DFT results

At the rev-vdW-DF2 level, a (11$\bar{2}$0)-oriented surface of Ga$_3$In$_2$PSb$_4$ (R3m) (film thickness 8.7 Å) shows an E$_{vac}$ − E$_{VBM}$ of 4.72 eV.
At the HSE12 level, Ga$_5$PSb$_4$ (Imm2) shows a calculated bandgap energy of 0.98 eV.
According to DFT-r2SCAN, a neutral Sn-on-Sr antisite (Sn$_\text{Sr}$) in strontium copper tin antimonide SrCu$_2$SnSb$_2$ (P$\bar{3}$m1) (24-atom host supercell) has a mean radial shift ⟨Δr⟩ of the defect's first neighbours (negative if inward) of -0.003 Å and a largest atomic shift in the host crystal of 0.032 Å.
At the DFT-PBEsol level, LaBaNO (R3m) shows an average volume per atom of 19.4 Å3/atom.